auricupride (AuCu₃) by DFT (r2SCAN) → density of states within about 0.4 eV of the Fermi energy 0.277 states/eV per atom
hcp copper, (0001) surface, 6.2 Å thin film by DFT (PBEsol) → surface energy σ 1.63 J/m^2; vs measured: Cu (Fm-3m): mean surface energy 1.65 J/m² (solid-vapor)